Computed values

Task: estimate the r2SCAN result for Nd$_{2}$Be$_{2}$O$_{5}$ (neodymium beryllium oxide) in C2/c, no. 15.
Answer: density 6.49 g/cm³ and energy above competing phases 14 meV/atom

Task: estimate the r2SCAN result for a (10-14) slab of ScTi$_{2}$GeN$_{2}$ in R-3m, no. 166.
Answer: work function 3.32 eV

As measured, Cu3Sn (phase not stated) has a band gap of 0 eV (a metal, no gap).
Task: estimate the r2SCAN result for epsilon-Cu$_{3}$Sn in Cmcm, no. 63.
Answer: calculated band gap 0.00 eV

Q: What does HSE06 give for YIn3O6 in Ia-3?
A: The formation energy is -2.12 eV per atom.

Task: estimate the r2SCAN+rVV10 result for KTl$_{3}$In$_{4}$Te$_{8}$ (potassium thallium indium telluride) in P422, no. 89.
Answer: bulk modulus 26 GPa

Task: estimate the r2SCAN result for a (11-22) slab of YPtAs (yttrium platinum arsenide) in P-6m2, no. 187.
Answer: work function 3.98 eV

Task: estimate the r2SCAN result for the (41-50) surface of V3Re3OsGe in R-3m.
Answer: surface energy 3.13 J/m²

Q: What does r2SCAN give for a (010) slab of Mn-Fe compound MnFe in Pmma, no. 51?
A: The surface energy is 1.89 J/m².